## monoclinic Ag2Rh3O8 [C2/m, #12]
DFT (r2SCAN) results
magnetic moment per atom: 0.07 μB per atom